First-principles data

rVV10 run on SnPb5Se8 (space group #12) finished: volume = 30.7 Å³/atom
PBEsol run on La2VIr4Si3 (space group P-4m2), neutral Ir interstitial, 30-atom cell finished: density of states within about 0.4 eV of the Fermi level = 0.584 states/eV per atom, largest spin moment on one atom = 0.000 μB
HSE06 run on VW2B2 (space group P4/mbm), Ga substituting for B, 1 in 12 finished: substitution energy = 3.27 eV
r²SCAN+rVV10 run on Y2AuSi2 (space group #127), (100) face, thickness t = 10.2 Å finished: theoretical band gap = 0.00 eV
BEEF-vdW run on Mg3La3PdIn2 (space group #189), (10-10) face, thickness t = 6.6 Å (remark: doubtful) finished: density of states within about 0.2 eV of the Fermi level = 1.465 states/eV per atom
r2SCAN run on TaMo3Se7Cl (space group #1), middle one of the dopant pairs (remark: doubtful: it includes the strain energy of another functional's geometry) finished: interaction energy of the pair (negative for attraction) = 0.395 eV
LDA run on YScPt2 (space group P4/mmm) finished: density of states within about 0.4 eV of the Fermi level = 0.606 states/eV per atom
SCAN+rVV10 run on Sn2HgBi2 (space group P-1), (100) surface, 17.6 Å film finished: work function = 4.32 eV
HSEsol run on Mg2HgZnSe3S (space group #8) finished: energy of mixing from Mg2HgZnSe4 and Mg2HgZnS4 in the I-42m structure = 3.212 meV/atom
DD-RSH-CAM run on Mg2Zn3Se3Te2 (space group #8), point defect V_Zn⁰ (site 3 of 3), supercell size: 30 atoms finished: theoretical widest gap near the Fermi level = 2.381 eV, largest spin moment on one atom = 0.011 μB
vdW-DF3-opt1 run on Ru2IrCuAl4 (space group #123) finished: density of states within about 0.4 eV of the Fermi level = 0.319 states/eV per atom
r²SCAN+rVV10 run on Li2MgMnF6 (space group #146), point defect Mg_Mn⁰, supercell size: 40 atoms finished: theoretical widest gap near the Fermi level = 4.087 eV, theoretical gap between filled and empty levels = 4.087 eV